Simulation summary

crystal	space group	theory	average volume per atom [Å3/atom]
Rb2LiMoCl6	P-6m2	r2SCAN meta-GGA	26